LDA run on BaF8Sc2 in Fm-3m finished: E_f = -3.94 eV/atom
r²SCAN run on Sc2ThS4 in C2/m finished: net magnetization = 0.00 μB per atom
r²SCAN run on AcLuS3 in Cmcm finished: E_f = -2.46 eV/atom
HSEsol run on Ba2O6SnZr in P4/mmm finished: volume = 14.0 Å^3/atom